DFT results

According to r²SCAN, Ca$_3$Al$_2$P$_4$ (space group No. 15) has an E$_{form}$ of -1.19 eV atom⁻¹.
According to r2SCAN+rVV10, RbTiCl3 (space group P63/mmc) has a calculated band-gap energy of 0.74 eV.